| Crystal | Symmetry | Case | Theory | Energy of formation [eV] |
|---|---|---|---|---|
| ordered In0.4Ga0.6P | C2 | P_i (q = 0), supercell size: 30 atoms, reference: pure elements | MACE-MPA-0+D3(BJ) (machine-learned potential) | 2.40 |
| CoPtSe4 | - | V_Co (q = 0) in a sheet, supercell size: 36 atoms, reference: pure elements | r²SCAN | 2.23 |